Computed values

crystal  symmetry  method  result
GaHf₂Sb₃  P4̄m2  GGA-PBEsol  phonon-limited resistivity along the most conductive direction at 300 K 19.73 μΩ·cm; electrical resistivity anisotropy ratio (max/min) 4.69; electron-phonon resistivity at 77 K in the Ziman approximation 4.82 μΩ·cm; temperature coefficient of the phonon-limited resistivity at 300 K 0.352 % per K; Drude transport lifetime τ_tr at T = 300 K 11.1 fs; plasma frequency (PBEsol) 4.05 eV
BeZrSi  P6̄m2  GGA-PBEsol  phonon-limited resistivity along the most conductive direction at 300 K 11.48 μΩ·cm; electrical resistivity anisotropy ratio (max/min) 1.15; electron-phonon resistivity at 77 K in the Ziman approximation 1.04 μΩ·cm; temperature coefficient of the phonon-limited resistivity at 300 K 0.44 % per K; Drude transport lifetime τ_tr at T = 300 K 64.5 fs; plasma frequency (PBEsol) 2.46 eV
Ga₃Zn₃Nb₂  R3̄m  GGA-PBEsol  phonon-limited resistivity along the most conductive direction at 300 K 13.69 μΩ·cm; electrical resistivity anisotropy ratio (max/min) 1.00; electron-phonon resistivity at 77 K in the Ziman approximation 1.98 μΩ·cm; temperature coefficient of the phonon-limited resistivity at 300 K 0.37 % per K; Drude transport lifetime τ_tr at T = 300 K 15.3 fs; plasma frequency (PBEsol) 4.83 eV
SrCaNi2P2  P63/mmc  GGA-PBEsol  phonon-limited resistivity along the most conductive direction at 300 K 11.91 μΩ·cm; electrical resistivity anisotropy ratio (max/min) 65.81; electron-phonon resistivity at 77 K in the Ziman approximation 2.27 μΩ·cm; temperature coefficient of the phonon-limited resistivity at 300 K 0.38 % per K; Drude transport lifetime τ_tr at T = 300 K 13.1 fs; plasma frequency (PBEsol) 4.59 eV
Ba3Al2Sn2  Immm  GGA-PBEsol  phonon-limited resistivity along the most conductive direction at 300 K 44.90 μΩ·cm; electrical resistivity anisotropy ratio (max/min) 15.25; electron-phonon resistivity at 77 K in the Ziman approximation 17.53 μΩ·cm; temperature coefficient of the phonon-limited resistivity at 300 K 0.349 % per K; Drude transport lifetime τ_tr at T = 300 K 13.0 fs; plasma frequency (PBEsol) 2.06 eV
CuAu-type BiNa  -  GGA-PBEsol  phonon-limited resistivity along the most conductive direction at 300 K 18.59 μΩ·cm; electrical resistivity anisotropy ratio (max/min) 2.75; electron-phonon resistivity at 77 K in the Ziman approximation 5.77 μΩ·cm; temperature coefficient of the phonon-limited resistivity at 300 K 0.34 % per K; Drude transport lifetime τ_tr at T = 300 K 3.9 fs; plasma frequency (PBEsol) 7.28 eV
YPt2  Fd-3m  GGA-PBEsol  phonon-limited resistivity along the most conductive direction at 300 K 53.73 μΩ·cm; electrical resistivity anisotropy ratio (max/min) 1.00; electron-phonon resistivity at 77 K in the Ziman approximation 12.27 μΩ·cm; temperature coefficient of the phonon-limited resistivity at 300 K 0.34 % per K; Drude transport lifetime τ_tr at T = 300 K 6.6 fs; plasma frequency (PBEsol) 3.72 eV
AuScSi  P6̄m2  GGA-PBEsol  phonon-limited resistivity along the most conductive direction at 300 K 39.45 μΩ·cm; electrical resistivity anisotropy ratio (max/min) 3.05; resistivity of a square wire of width 8 nm at 300 K 160.0 μΩ·cm